Calculated properties

Task: estimate the r2SCAN+rVV10 result for La₆TcCl₁₀ in P1.
Answer: Tc-site V_zz -30.4 ×10²¹ V/m², EFG asymmetry parameter η at the Tc site 0.56, size of the Tc NMR quadrupolar coupling C_Q 94.8 MHz and highest pure quadrupole resonance frequency of technetium 15.4 MHz